compound; symmetry; case; functional; remark; transverse orbital magnetoresistance Δρ/ρ at Bλ = 100 T nm (averaged over three axes) [%]; transverse orbital magnetoresistance Δρ/ρ at Bλ = 1000 T nm (averaged over three axes) [%]; longitudinal orbital magnetoresistance Δρ/ρ at Bℓ = 100 T nm, averaged over three axes [%]; longitudinal orbital magnetoresistance Δρ/ρ at Bℓ = 1000 T nm, averaged over three axes [%]
LaIrIn2; Cmcm; r2SCAN structure, axes a < c < b; r2SCAN+SOC + Boltzmann transport with a constant mean free path; not checked against measurements; 1.7; 43; 0.49; 15
Pt3Ge; I4/mcm, #140; at the r2SCAN equilibrium geometry; HSE06 + Boltzmann transport with a constant mean free path; "not checked against measurements; the lattice has imaginary phonons at 295 K in one or more functionals"; 4.6; 150; 1.2; 13
Rh2Ge; Pnma, #62; crystal structure from r2SCAN, cell edges b, a, c in order of increasing length; r2SCAN + Boltzmann transport with a constant mean free path; not checked against measurements; 2.7; 63; 1.2; 21
Sn3AlZr5; P63/mcm, #193; at the r2SCAN equilibrium geometry; HSE06 + Boltzmann transport with a constant mean free path; not checked against measurements; 4.3; 84; 1.7; 25
ε-ZrH2; I4/mmm; r2SCAN structure; LAK + Boltzmann transport with a constant mean free path; not checked against measurements; 1.6; 71; 0.85; 25
Al13Ba7; P-3m1, #164; at the r2SCAN equilibrium geometry; LAK + Boltzmann transport with a constant mean free path; not checked against measurements; 1.8; 79; 0.47; 6.6
Cu8BaAs4; I4/m, #87; at the r2SCAN equilibrium geometry; HSE06 + Boltzmann transport with a constant mean free path; not checked against measurements; 2.6; 55; 1.4; 26
CsCl-type AuY; -; at the r2SCAN equilibrium geometry; HSE06 + Boltzmann transport with a constant mean free path; not checked against measurements; 0.76; 20; 0.32; 6.2
Cu4BaAs2; R-3m, #166; at the r2SCAN equilibrium geometry; PBEsol + Boltzmann transport with a constant mean free path; not checked against measurements; 1.6; 44; 0.65; 14
hexagonal molybdenum monophosphide; -; at the r2SCAN equilibrium geometry; LAK + Boltzmann transport with a constant mean free path; not checked against measurements; 0.16; 7.5; 0.047; 2.9
CdAg2Mg; Fm-3m, #225; at the r2SCAN equilibrium geometry; LAK + Boltzmann transport with a constant mean free path; not checked against measurements; 0.84; 23; 0.31; 10
Ni12CaB6; R-3m, #166; at the r2SCAN equilibrium geometry; LAK + Boltzmann transport with a constant mean free path; not checked against measurements; 2.4; 49; 1.2; 23
Al2Sr3Si2; Immm, #71; r2SCAN-relaxed structure, a < b < c; LAK + Boltzmann transport with a constant mean free path; not checked against measurements; 0.55; 30; 0.20; 8.2
NiAsSe; P213, #198; at the r2SCAN equilibrium geometry; HSE06 + Boltzmann transport with a constant mean free path; not checked against measurements; 1.0; 40; 0.66; 27
In9Ir2Ba; P6/mmm, #191; at the r2SCAN equilibrium geometry; r2SCAN + Boltzmann transport with a constant mean free path; not checked against measurements; 1.2; 41; 0.50; 17
Pb3Au; I-42m, #121; at the r2SCAN equilibrium geometry; PBEsol + Boltzmann transport with a constant mean free path; not checked against measurements; 6.1; 110; 3.4; 40
TlLa3C; Pm-3m, #221; at the r2SCAN equilibrium geometry; LAK + Boltzmann transport with a constant mean free path; not checked against measurements; 6.6; 120; 3.1; 26
PtYSi; Pnma, #62; crystal structure from r2SCAN, cell edges b, a, c in order of increasing length; r2SCAN+SOC + Boltzmann transport with a constant mean free path; not checked against measurements; 2.9; 79; 1.2; 19
CuPt7; Fm-3m, #225; at the r2SCAN equilibrium geometry; HSE06 + Boltzmann transport with a constant mean free path; not checked against measurements; 4.3; 68; 2.9; 43
FeB-type PtY; Pnma, #62; r²SCAN geometry, b < c < a setting; PBEsol + Boltzmann transport with a constant mean free path; not checked against measurements; 1.8; 53; 1.1; 22
CuLuAs2; P4/nmm, #129; at the r2SCAN equilibrium geometry; HSE06 + Boltzmann transport with a constant mean free path; not checked against measurements; 1.4; 58; 0.64; 10
Pd9Hf5P7; Amm2, #38; after r2SCAN structural relaxation, unit cell with a < c < b; PBEsol + Boltzmann transport with a constant mean free path; not checked against measurements; 3.4; 74; 1.3; 25
A15 IrV3; Pm-3n, #223; at the r2SCAN equilibrium geometry; PBEsol + Boltzmann transport with a constant mean free path; not checked against measurements; 1.4; 44; 0.37; 5.4
Rh7Lu4Ge6; Im-3m, #229; at the r2SCAN equilibrium geometry; PBEsol + Boltzmann transport with a constant mean free path; not checked against measurements; 2.7; 62; 1.4; 19